First-principles data

DFT (PBEsol) gives Sr2Au2SSeF2 (P4mm) a computed band gap of 0.29 eV.